Computed values

Calculations on As3SbTe6 in P2_1/m (+3.6% biaxial strain in the (001) plane, other dimensions held) with DFT-HSE06 yield a theoretical Eg of 0.68 eV.
Calculations on S2Se2VZr in C2/m with r2SCAN+rVV10 yield a ρ_calc of 4.660 g cm⁻³, a mean nearest-neighbour distance of 2.480 angstrom, a unit-cell parameter a of 13.34 angstrom, a unit cell dimension b of 3.550 angstrom, a lattice parameter c of 6.150 angstrom and a conventional unit cell angle β of 117.0 °.